Compound & Case & Functional & Result \\
\hline
gaseous V(OiPr) & name: isopropoxovanadium & ωB97X-D3(BJ) & Hirshfeld charge q(V) 0.24 e; OiPr Hirshfeld charge -0.24 e; integrated spin density on the V atom (Hirshfeld partitioning) 3.93; Hirshfeld spin population of the OiPr group 0.07 \\
gaseous VF5 & name: vanadium pentafluoride & ωB97X-D3(BJ) & Hirshfeld charge q(V) 0.77 e; minimum Hirshfeld atomic charge q(F) -0.18 e; maximum Hirshfeld atomic charge q$_{max}$(F) -0.13 e \\
gaseous VBr4 & name: vanadium tetrabromide & ωB97X-D3(BJ) & Hirshfeld charge q(V) 0.23 e; partial charge per Br atom (Hirshfeld) -0.06 e; integrated spin density on the V atom (Hirshfeld partitioning) 0.97; Hirshfeld spin density on each bromine atom 0.01 \\
gaseous V(NH2)⁻ & quartet, anion of: amidovanadium & ωB97X-D3(BJ) & Hirshfeld charge q(V) -0.66 e; Hirshfeld charge of the amido ligand -0.34 e; integrated spin density on the V atom (Hirshfeld partitioning) 2.98; Hirshfeld spin on NH2 0.02 \\
gaseous VO⁺ & triplet, cation of: vanadium monoxide & ωB97X-D3(BJ) & Hirshfeld charge q(V) 1.20 e; Hirshfeld charge q(O) -0.20 e; integrated spin density on the V atom (Hirshfeld partitioning) 2.20; integrated spin density on the O atom (Hirshfeld partitioning) -0.20 \\
gaseous V(NH2)4⁻ & triplet, anion of: tetraamidovanadium & ωB97X-D3(BJ) & Hirshfeld charge q(V) 0.29 e; Hirshfeld q(NH2) per ligand -0.32 e; integrated spin density on the V atom (Hirshfeld partitioning) 1.82; net Hirshfeld spin per NH2 fragment 0.04 \\